Calculated properties

When (ethylcyclopentadienyl)(pyrrolyl)ruthenium adsorbed on bare Cu(111) slab (0.88 nm² surface unit cell) is calculated with r2SCAN+rVV10 (remark: a lower, reacted state exists; crowded by its periodic images), the shortest adsorbate–surface N–Cu distance (N of the adsorbate, Cu of the surface) is 2.03 Å and the net charge of the adsorbed molecule by Bader charge analysis is 0.00 e.